According to rev-vdW-DF2, substitutional Ti at a site 4.4 Å below the Mo(110) surface has a vertical position of Ti above the clean surface's outermost atoms of -4.38 angstrom, a Ti displacement from the ideal lattice site of 0.01 angstrom, a shortest Ti–Mo distance of 2.73 angstrom, a Bader net atomic charge Q(Ti) of 1.05 e and a maximum atomic displacement d$_{max}$ in the host of 0.02 angstrom. According to ωB97M-V//ωB97X-D3(BJ), the gas-phase dissociative electron attachment e⁻ + BiMe2 → BiMe + CH3⁻ (remark: not checked against measurements) has a 0 K thermochemical limit for the reaction of 1.76 eV. At the transition-state theory on rev-vdW-DF2//r2SCAN+rVV10 level, the reaction O-H* + Ru(EtCp)2 → O-Ru(EtCp)* + EtCpH (Ru(EtCp)2 = bis(ethylcyclopentadienyl)ruthenium) at a full inhibitor layer of butyltrihydroxysilane (bound by Si(nBu)(OH)3 → SiC4H11O3* + H*; 2.8 per nm²), less one molecule per cell, on methylated amorphous SiO2 (a model of SiOCH), with 2.8 Si-CH3 and 1.4 OH per nm² (1.45 nm² cell, gas at 10 Pa) (remark: not checked against measurements; one patch of a glass that a learned potential made; the slab may have a lower form; with estimated vibrations) shows a log10 of the net rate per site in s⁻¹ at 150 °C, for this reaction in the absence of competing ones of -25.4, a log10 of the net rate per site in s⁻¹ at 250 °C, for this reaction in the absence of competing ones of -20.8 and a log10 of the net rate per site in s⁻¹ at 350 °C, for this reaction in the absence of competing ones of -17.6. According to harmonic transition-state theory on optB88-vdW//rev-vdW-DF2, the reaction CH$_{2}$CHCH* → C$_{2}$H$_{2}$* + CH$_{2}$* on Si-terminated IrSi(011) (axes b < a < c) (remark: the same calculation in rev-vdW-DF2 missed its lab check on barriers) has a base-10 logarithm of the forward reaction rate constant in s⁻¹ at 200 °C of -3.1, a base-10 logarithm of the forward reaction rate constant in s⁻¹ at 300 °C of -0.3, a base-10 logarithm of the forward reaction rate constant in s⁻¹ at 400 °C of 1.7 and a base-10 logarithm of the per-site reverse rate constant in s⁻¹ at 300 °C and unit coverages of 5.8. At the DFT-r2SCAN level, Se on O's site in monoclinic HfO2 in P21/c (on the O site with 4 Hf neighbours at a mean 2.20 Å, net spin 1 μB at charge +5 and 0 μB at charge +4) (remark: it has rearranged away from the named sites; one charge is never the lowest (negative U); an unsure charge correction; one charge would lose its carrier to a band; such energies were too low in their lab check) shows a vertical PL energy, conduction band electron captured by the defect at q = +5 of 4.31 eV. According to PBEsol on r2SCAN+rVV10 geometries, Ba-alloyed SrTiO$_{3}$ perovskite with 1 Ba on the Sr sublattice per 4 formula units ((001) film at +1% biaxial strain, space group Pmm2, pseudocubic axes a ≤ b) (remark: this method missed its lab check; for one orientation of the dopants) has a clamped-ion permittivity ε$_{∞}$,a of 5.90, a high-frequency dielectric constant along b of 5.90 and a c-axis electronic dielectric constant of 6.26. At the DFT-PBEsol level, Mn replacing Mg in MgO (charge q = 0, 2S = 5) shows a Mn self-force constant (same in all directions) of 10.1 eV/Å². At the DD-r2SCAN level, Cr replacing B in c-BN (global-minimum configuration found for each charge state) (remark: not checked against measurements) shows a principal value of the isotropic elastic dipole tensor, P, for q = +1 and E$_{F}$ = E$_{VBM}$ (positive = expansive) of 23.8 eV. According to ωB97M-V without VV10//ωB97X-D3(BJ), gaseous LaF (name: lanthanum monofluoride) (remark: spin-contaminated) has a net dipole moment of 2.21 D. According to DFT-r2SCAN, Os replacing Ga in GaN (total magnetic moment 1 μB for q = +2 and 0 μB for q = +1) (remark: from an extrapolated curve; such barriers missed their lab check, and real ones can be far lower) has a classical activation energy for hole capture at charge +1, from the CC diagram of 0.02 eV. At the HSE06 (relaxed in HSE06) + transition-state theory with r2SCAN prefactors level, interstitial H in a-InGaZnO$_{4}$ at a reduced density of 5.53 g/cm³ (simulation cell of 168 atoms, sample ID 8) (remark: a learned potential made the glass; the activation energy is too high, to judge by measurements) shows a log10 of the defect diffusion coefficient in cm²/s for charge state +1 at 100 °C of -19.9, a log10 of the defect diffusion coefficient in cm²/s for charge state +1 at 200 °C of -15.9, a log10 of the defect diffusion coefficient in cm²/s for charge state +1 at 300 °C of -13.2 and a log10 of the defect diffusion coefficient in cm²/s for charge state +1 at 400 °C of -11.4. At the r2SCAN+rVV10 level, a Ru self-adatom on Ru(0001) in the presence of 0.25 ML S (remark: this method missed its lab check on metal adatoms; functionals disagree on its spin; the added element's arrangement is assumed) shows an atomic adsorption energy with respect to the isolated atom (negative means binding) of -5.016 eV. At the HSE06+rVV10 on r2SCAN+rVV10 geometries level, one yttrium atom on free-standing monolayer 1H-MoS$_{2}$ with one molybdenum vacancy (relaxed adsorbed position, 80 atoms per periodic cell of the sheet) shows a HOMO energy referenced to vacuum at the atom-bearing face of -4.97 eV and a LUMO energy referenced to vacuum at the atom-bearing face of -4.13 eV. According to DFT-r2SCAN, an O atom (neighbours Ga at 1.81 Å (which has 4 O), Ga at 1.87 Å (4 O), Zn at 1.99 Å (4 O); 3.89 Å from the defect) at interstitial H (charge -1; as H on metal; nearest metals Zn at 1.6 Å, Zn at 1.7 Å, Zn at 2.9 Å, Ga at 3.2 Å and In at 3.5 Å) in amorphous In-Ga-Zn-O (In:Ga:Zn = 1:1:4) (remark: such values missed their lab check; a learned potential made the glass; usually not the lowest form at this charge; includes a lasting rearrangement of the glass; the sign means little, as η is near 1) has a ¹⁷O C_Q of -4.68 MHz and an asymmetry parameter of the nuclear quadrupole interaction of 0.94. At the DFT-r2SCAN level, zinc blende GaN doped with 16.7% Gd on the cation sites (fully relaxed Ga$_{40}$Gd$_{8}$N$_{48}$ supercell, one special quasi-random structure) (remark: not checked against measurements) shows an energy above the wurtzite phase of 45.0 meV per formula unit. According to r2SCAN + Landauer transport, the bcc W(110) / Mo-terminated A15 Mo3Al(001) junction (listed from the bottom up, matched at 14:4 surface cells, strained by up to 2.6%, close-packed rows parallel) (remark: this method missed its lab check on sharp joins of pure metals; an idealized interface; may not be converged) has an areal resistance of 2.42 fΩ m², an average electron reflection coefficient, incident from the bottom W of 68.5 %, a R̄ (incident from the upper Mo$_{3}$Al) of 55.5 % and a Landauer G/A of 0.2565 ×10¹⁵ S/m².